Simulation summary

rock-salt scandium nitride in Fm-3m, [001] axis strained uniaxially by +2%; GGA-PBE; energy relative to the unstrained cell: 4.339 meV/atom; uniaxial stress, positive in tension: 6.202 GPa
Si2CGe in P-4m2, uniaxial strain ∥ [110]: +2%, transverse dimensions constant; GFN1-xTB (tight binding); energy relative to the unstrained cell: 3.889 meV/atom; uniaxial stress, positive in tension: 3.867 GPa
In4Se3 (tetraindium triselenide) in Pnnm, +2.4% equibiaxial strain in (001); PET-OMAD-S (machine-learned potential); energy relative to the unstrained cell: 4.627 meV/atom; mean in-plane stress, positive in tension: 1.124 GPa
Pb2ZrSnO6 in Amm2, ε_biax = -3% in the (100) plane, all other strains zero; r²SCAN (remark: doubtful); energy relative to the unstrained cell: 30.68 meV/atom